Within HSE06 hybrid DFT, one Cl atom replacing one O atom in amorphous In-Ga-Zn oxide (In:Ga:Zn atomic ratio 1:2:1) (remark: a learned potential made the glass; not checked against measurements; a lower hop is often missed; one hop doesn't show how mobile it is) is found to have a std. dev. over sites of the minimum single-hop Cl migration energy, charge state +1 of 0.29 eV.